{"formula": "Zr4AgZn", "sg": "P4/mmm", "xc": "PBEsol", "enthalpy of formation [eV/atom]": -0.2}
{"formula": "BaPt2Au4", "sg": "I4/mmm", "xc": "HSE06", "enthalpy of formation [eV/atom]": -0.3}
{"formula": "Ti3O", "sg": "R-3c", "xc": "SevenNet-0 (machine-learned potential)", "enthalpy of formation [eV/atom]": -1.3}
{"formula": "CsScSeTe", "sg": "R3m", "xc": "TPSS", "remark": "doubtful: it includes the strain energy of another functional's geometry", "enthalpy of formation [eV/atom]": -1.5}
{"formula": "Ni2CuGa3", "sg": "P-3m1", "xc": "PET-OMat-S (machine-learned potential)", "enthalpy of formation [eV/atom]": -0.2}
{"formula": "Ti2AlN", "sg": "R3m", "xc": "SevenNet-l3i5 (machine-learned potential)", "enthalpy of formation [eV/atom]": -1.2}
{"formula": "Pd2GeSi", "sg": "Fm-3m", "xc": "RPA@r2SCAN", "enthalpy of formation [eV/atom]": -0.2}
{"formula": "Ba4Mg4CuAg3", "sg": "I4mm", "xc": "r²SCAN", "enthalpy of formation [eV/atom]": -0.1}
{"formula": "In2Al2Sb3As", "sg": "P-4m2", "xc": "PBEsol", "enthalpy of formation [eV/atom]": -0.1}
{"formula": "TlInO2", "sg": "R-3m", "xc": "PBEsol+D3", "enthalpy of formation [eV/atom]": -1.3}
{"formula": "Co7Cu", "sg": "Fm-3m", "xc": "LDA", "enthalpy of formation [eV/atom]": 0.1}
{"formula": "Ir2PdMg3", "sg": "Cmmm", "xc": "PBEsol", "enthalpy of formation [eV/atom]": -0.4}